DFT results

According to DFT-HSE06, a near-interface oxygen interstitial in a-Al2O3/bixbyite-In2O3(001) (0.0 Å into the amorphous Al2O3 from interface 2, bonded to 1 Al + 1 In + 1 O at charge +2, bonded to 4 In at charge -2) (remark: one site in one model; one charge is only metastable; the defect moves or rebonds away from this site; its depth differs with its charge; this method missed its lab check; includes rebonding) has a mass-weighted displacement ΔQ between charge states 0 and -2 of 20.0 amu^½ Å. At the DFT-r2SCAN level, a N dopant on an O site (NO) in MgO (space group Fm-3m, no. 225) (spin state with total moment 0 μB for defect charge +3 and 1 μB for defect charge +2) (remark: it has rearranged away from the named sites; the spin is unsure; one charge is never the lowest (negative U); one charge would lose its carrier to a band) shows a mass-weighted displacement ΔQ between charge states +3 and +2 of 4.95 amu^½ Å and a largest atomic displacement between the +3 and +2 charge states of 0.84 Å.